Calculated properties

## CdBe4SSe4 (space group R3m)
HSE06 results
D$_{calc}$: 4.456 g/cm^3
mean nearest-neighbour distance: 2.224 Å
length of lattice vector a: 3.708 Å
unit-cell edge length c: 46.62 Å
mean Cd-site bond distance (CN = 4): 2.568 Å

## Nb$_{5}$O$_{2}$ (niobium oxide) (space group I4/mmm)
rVV10 results
D$_{calc}$: 8.117 g/cm^3
mean nearest-neighbour distance: 2.383 Å
length of lattice vector a: 3.202 Å
unit-cell edge length c: 19.81 Å
mean O-site bond distance (CN = 5): 2.309 Å